| Crystal | Space group | Functional | Remark | ΔH$_{mix}$ relative to RbVOI$_4$ (C2/m) and RbNbOI$_4$ (C2/m) [meV atom⁻¹] |
|---|---|---|---|---|
| Rb2NbVO2I8 | P-1 | LDA | doubtful: it includes the strain energy of another functional's geometry | 6.386 |